DFT results

Within PBE, La2MnAlO6 (space group P4/mmm, No. 123) is found to have a maximum local spin moment of 3.174 μ_B. HfZr2MoO8 (space group Pmm2, No. 25) was studied in r²SCAN, where its maximum local spin moment equals 1.781 μ_B. Within r²SCAN, Cd2V3O8 (space group C2/m) is found to have a maximum local spin moment of 1.040 μ_B. Within LDA (VWN), EuGa4 (space group I4/mmm, No. 139) (+4.5% biaxial strain in the (001) plane, other dimensions held) is found to have a maximum local spin moment of 6.764 μ_B. ScCrFeCoO6 (space group R3, No. 146) (+0.75% shear strain between [1-100] and [0001]) was studied in PBEsol, where its maximum local spin moment equals 3.634 μ_B, its strain energy per atom equals 0.188 meV/atom and its τ_shear equals 0.775 GPa. Within PBEsol, a two-dimensional crystal of Mn2AsPTe6 is found to have a maximum local spin moment of 2.138 μ_B. MgFeF4 (space group Cmmm, No. 65) (-0.75% uniaxial strain along [001]) was studied in B3LYP, where its maximum local spin moment equals 3.732 μ_B. AlLaFe2O6 (space group R3, No. 146) was studied in PBE, where its maximum local spin moment equals 3.427 μ_B. cubic monostrontium ruthenate (space group Pm-3m, No. 221) was studied in HSE06 (remark: not the ground state), where its maximum local spin moment equals 1.379 μ_B. Experimentally, SrRuO3 (perovskite, Pnma) has an ordered moment of 1.4 μB (for Ru, neutron diffraction). Sr3Ru2O7 (space group I4/mmm) was studied in PBEsol (remark: doubtful), where its maximum local spin moment equals 1.165 μ_B. Within r2SCANh+D4, PaCl4 (protactinium(IV) chloride) (space group I41/amd, No. 141) (on the lattice of PaBr4) is found to have a maximum local spin moment of 0.943 μ_B. Within r²SCAN, K5MnO4 (space group Pmn21, No. 31) is found to have a maximum local spin moment of 3.590 μ_B. Within LAK, Ag2MnV3O8 (space group R3m, No. 160) (remark: not the ground state) is found to have a maximum local spin moment of 4.409 μ_B. Within PBE, MnP-type iron(III) phosphide (space group Pnma, No. 62) (+3.38% shear strain between [010] and [001]) is found to have a maximum local spin moment of 0.627 μ_B. In experiments on unstrained FeP (MnP type, Pnma), the ordered moment is 0.41 μB (for Fe, double-helix order). Within HSE06, Li4TaCo3O8 (space group R-3m, No. 166) is found to have a maximum local spin moment of 2.833 μ_B. Within r²SCAN, Mn4Pb2O9F2 (space group C2/m, No. 12) is found to have a maximum local spin moment of 2.920 μ_B. CdMn3Te4 (space group P-3m1, No. 164) (at 1.5 GPa) was studied in optB86b-vdW, where its maximum local spin moment equals 3.951 μ_B. WReS4 (space group P-6m2, No. 187) (at 1 GPa) was studied in HSE06, where its maximum local spin moment equals 0.782 μ_B. Mn2VPO7 (space group Cm, No. 8) was studied in r²SCAN, where its maximum local spin moment equals 4.500 μ_B. Within r²SCAN, VIr2O6 (space group P42/mnm, No. 136) is found to have a maximum local spin moment of 1.220 μ_B. Cu2Ta2O7 (space group C2, No. 5) was studied in LDA+U, where its maximum local spin moment equals 0.710 μ_B. rhombohedral bismuth iron oxide (space group R3c, No. 161) (-0.75% biaxial strain in the (0001) plane) was studied in PBEsol, where its maximum local spin moment equals 3.598 μ_B, its strain energy per atom equals 1.506 meV/atom and its avg. in-plane stress (+ = tension) equals -2.398 GPa. Experiment gives unstrained BiFeO3 (R3c) an ordered moment of 3.8 μB (for Fe, approximate). Within r²SCAN, Cs2NiF5 (space group C2/m, No. 12) is found to have a maximum local spin moment of 2.160 μ_B. Os2Fe3C (space group P41212, No. 92) was studied in PBE, where its maximum local spin moment equals 1.860 μ_B.